Within r2SCAN+U, Pu2F5 in Ibam is found to have a states at the Fermi level of 1.27 per eV per atom. Au14GaGe in Amm2 was studied in r2SCAN, where its states at the Fermi level equals 0.25 per eV per atom. Sr2Rh5Bi4 in Fmmm was studied in r2SCAN, where its states at the Fermi level equals 0.51 per eV per atom. Zr2NbAl in P4/mmm was studied in r2SCAN, where its states at the Fermi level equals 1.07 per eV per atom. La8RhPt5 in I-4 was studied in r2SCAN, where its states at the Fermi level equals 1.05 per eV per atom. SrMgPdGa in R3m was studied in r2SCAN, where its states at the Fermi level equals 0.43 per eV per atom. Rb2MgV3F12 in C2/m was studied in r2SCAN+U, where its states at the Fermi level equals 0.27 per eV per atom. Within r2SCAN, CaAu3Ga2 in P63/mmc is found to have a states at the Fermi level of 0.28 per eV per atom. Zr12In3Bi in Pmmm was studied in r2SCAN, where its states at the Fermi level equals 0.95 per eV per atom. La2RuRh3Sb4 in P-4m2 was studied in r2SCAN, where its states at the Fermi level equals 0.59 per eV per atom. YSn2Bi in P4/mmm was studied in r2SCAN+rVV10, where its states at the Fermi level equals 0.42 per eV per atom. Ba2Au2SnP in P-6m2 was studied in r2SCAN, where its states at the Fermi level equals 0.49 per eV per atom. Cr5Rh6Ir in Immm was studied in r2SCAN, where its states at the Fermi level equals 0.82 per eV per atom. Within r2SCAN, ThCr2Si2-type PrCo2Si2 in I4/mmm is found to have a states at the Fermi level of 0.50 per eV per atom. UOs2 in P6_3/mmc was studied in r2SCAN, where its states at the Fermi level equals 1.13 per eV per atom. Sc2BiSe in R3m was studied in r2SCAN, where its states at the Fermi level equals 0.59 per eV per atom.